Simulation summary

formula; case; functional; remark; spin-up minus spin-down s-electron count in the atomic PAW sphere [electrons]; atomic p spin population (PAW sphere) [electrons]; atomic d spin population ρ_d within the PAW radius [electrons]
amorphous InGaZnO4 generated with a cooling rate of 270 K/ps; "In atom (neighbours O at 2.05, 2.10, 2.10, 2.18 and 2.35 Å; H at 2.30 Å; nearest metal Zn at 3.15 Å; 2.3 Å from the defect) at interstitial H (charge 0; as H on metal; nearest metals Zn at 1.8 Å, Zn at 2.0 Å, In at 2.3 Å, Ga at 2.7 Å and Ga at 3.1 Å)"; HSE06 on r2SCAN geometries; "a learned potential made the glass; this form is never the stable one in HSE06"; -0.005; -0.006; 0.002